CsHgSI (P21/m)
functional: HSE
calculated electronic band gap: 1.93 eV

η-Mn3N2
functional: r²SCAN
calculated electronic band gap: 0.00 eV

P2O2Te (P1)
functional: r2SCAN+rVV10
calculated electronic band gap: 0.00 eV

GeV2S4 (P21/m)
functional: r²SCAN
calculated electronic band gap: 0.46 eV